## O vacancy in the interfacial region of orthorhombic Hf0.5Zr0.5O2(100) on amorphous SiO2, 0.3 Å into the orthorhombic Hf0.5Zr0.5O2 from interface 2, total charge 0, reaction: the O vacancy + H2 → 2 H on its cations
r²SCAN+rVV10 results
remark: one path at one site in one model; may include a change elsewhere in the stack; not checked against measurements
forward reaction barrier: 0.93 eV
reverse reaction barrier: 1.38 eV
energy difference between final and initial states, E_f − Ei: -0.45 eV

## [Sn(CH2N5)(CH3N5)(OH)](aq), distorted trigonal pyramidal, singlet, ligand bound by 2 ring N, protonated at ring N; ligand, in any protonation state: 5-aminotetrazolate
B3LYP-D4/C-PCM with no outer waters results
max. harmonic vib. freq.: 3800 cm⁻¹

## bare Ni(111) substrate, ordered monolayer of the amine C12H27N (R-NH2 → RNH2*, R = dodecyl), coverage 3.85 molecules nm⁻², 1 per surface cell
r²SCAN+rVV10 on rev-vdW-DF2 geometries results
remark: not checked against measurements
energy change per molecule on reaction of the gas with the uncoated surface (negative if energy is released): -1.93 eV
work function of the surface without the monolayer: 5.00 eV

## the reaction IrCp(CO)2* → Ir(cyclo[CCHCHCHCH])(CO)2* + H* on Ir(211) precovered with 7.7 O per nm², 1.82 nm² cell
optB88-vdW//rev-vdW-DF2 results
remark: the same calculation in rev-vdW-DF2 missed its lab check on clean surfaces' barriers; an adsorbed state may be short-lived; further bonds break past the saddle
activation barrier relative to the adsorbed reactant: 0.74 eV

## alpha-quartz SiO2, substitutional Cd on the Si site, charge +2, spin 2, about C2 symmetry, nucleus: Cd with 4 O at 2.12 to 2.13 Å, part of the defect, 2.12 Å from the atom with the most spin
DD-PBE0 on HSE06 geometries results
remark: a lower, rearranged state exists; the ground state is unsure
atomic spin population (Voronoi partitioning): 0.003 electrons

## lone rhenium atom on a free-standing one-layer GaS membrane with one missing S atom in the top face
r²SCAN+rVV10 results
remark: not checked against measurements; the top is a crossing of two electronic states; the highest hop lies on one face, not in the crossing; leaving the opening costs more
penetration barrier through the sheet from the most stable site: 6.05 eV

## amorphous oxide with a metal composition of In:Ga:Zn = 4:1:1, In atom (neighbours O at 2.04, 2.09, 2.15 and 2.16 Å; H at 1.86 Å; nearest metal Ga at 3.15 Å; 1.86 Å from the defect) at interstitial H (charge -1; as H on metal; nearest metals In at 1.9 Å, In at 2.0 Å, In at 2.7 Å, In at 2.9 Å and In at 3.5 Å)
HSE06 on r²SCAN geometries results
remark: such values missed their lab check, which had only other elements; a learned potential made the glass; usually not the lowest form at this charge
C_Q(¹¹⁵In): 255 MHz
quadrupole asymmetry parameter η: 0.05

## OH⁻ attack on the Ge-Ge bond of GeH-Ge in water, at a corner site of a ten-atom Ge cluster capped with H that models a Ge(111) surface, direct reaction in 1 M etchant without forming an adduct, 3 extra explicit solvent waters
r²SCAN-D4/SMD//B3LYP-D4 results
remark: this method missed its lab check; ωB97M-V's barriers for Ge and SiGe are far above those from measured etch rates
Gibbs free energy barrier at 25 °C (largest rise from the reactants or any preceding minimum): 107.5 kJ/mol
log10 of the Eyring rate constant per bond (s⁻¹) at 25 °C and 1 M etchant: -6.0

## H-terminated diamond(111), with one H on each top C atom, ordered monolayer of the alkene C14H28 (C-H* + R-CH=CH2 → C-CH2CH2R*, R = dodecyl), coverage 5.21 molecules nm⁻², 2 per surface cell
optB88-vdW on rev-vdW-DF2 geometries results
remark: this kind of calculation missed its lab check; such changes were mostly too negative
WF shift vs. uncoated substrate (flat-band vacuum-level step): -0.43 eV

## the reaction Co(tmeda)Cl2* → CoCl2* + tmeda* on Co/Si-terminated CoSi(100) precovered with 14.1 Si per nm², 1.56 nm² cell, tmeda: tetramethylethylenediamine
rev-vdW-DF2 results
remark: this method missed its lab check on clean surfaces' barriers; the surface itself rearranges; a lower path, on which other bonds change too, may exist; only an estimate, as no saddle converged; further bonds break past the saddle
transition-state energy relative to the gas-phase reactant: -1.45 eV

## bixbyite Y2O3, defect pair of substitutional Zr on the Y site and substitutional F on the O site, energetically preferred configuration in each charge state
HSE results
remark: the supercell may bias an open shell's anisotropy; not checked against measurements
change in charged-state formation energy at EF = VBM, q = -1, hydrostatic ΔV/V = -1.5%: 50 meV
change in charged-state formation energy at EF = VBM, q = -1, hydrostatic ΔV/V = +1.5%: -54 meV
strain-induced change in formation energy of the defect in charge state -1 with the Fermi level at the valence band maximum, most favourable orientation, (001) biaxial strain of -2%: 25 meV
strain-induced change in formation energy of the defect in charge state -1 with the Fermi level at the valence band maximum, most favourable orientation, (001) biaxial strain of +2%: -162 meV
change in defect formation energy at -1% strain under uniaxial stress along [110] for charge state -1, most favorable orientation, Fermi level at the VBM: -28 meV
change in defect formation energy at +1% strain under uniaxial stress along [110] for charge state -1, most favorable orientation, Fermi level at the VBM: -56 meV

## (Y, W):Hf0.5Zr0.5O2, antipolar orthorhombic Pbca, Y/(all cations) = 6.25%, W/(all cations) = 3.12%, fully relaxed Zr15Hf14Y2WO64 supercell, one special quasi-random structure
r²SCAN+rVV10 results
mean Y charge state from Bader partitioning, positive for electron loss: 2.25 e
mean Hf charge state from Bader partitioning, positive for electron loss: 2.73 e
mean Zr charge state from Bader partitioning, positive for electron loss: 2.69 e
mean W charge state from Bader partitioning, positive for electron loss: 3.14 e
mean O charge state from Bader partitioning, positive for electron loss: -1.35 e

## amorphous In-Ga oxide (In:Ga = 1:2), O atom (neighbours Ga at 1.87 Å (which has 4 O), In at 2.08 Å (5 O), In at 2.11 Å (5 O)), defect-free, quenched sample 8
r²SCAN ΔSCF results
remark: not checked against measurements; a learned potential made the glass
ΔBE(O 1s) relative to the O mean in the defect-free film: -0.16 eV

## cubic PtAl2 (Fm-3m, No. 225), free-standing wire, 1.15 nm across and running along [100],, 36 atoms per unit cell, composition Al24Pt12
PBEsol on rescaled r²SCAN geometries results
remark: this method missed its lab check on elements' work functions; partly reconstructed from the ideal cut
WF: 4.22 eV

## MeCpH adsorbed on Rh(100), MeCpH: 1-methylcyclopentadiene
detailed balance with unit sticking on RPBE//rev-vdW-DF2 results
remark: the same calculation in rev-vdW-DF2 missed its lab check on binding energies
log10 k_des(200 °C) in s⁻¹: 8.5
log10 k_des(300 °C) in s⁻¹: 10.2
log10 k_des(400 °C) in s⁻¹: 11.4

## GaSb (F-43m) with Ge on 6.25% of the Ga sites (1.1×10²¹ cm⁻³), periodic array of neutral dopants, at the undoped r2SCAN+rVV10 lattice, no spin-orbit coupling
LAK on r²SCAN geometries results
remark: the same calculation in HSE06 missed its lab check
computed doping-induced band gap change between the host-like band edges: -0.234 eV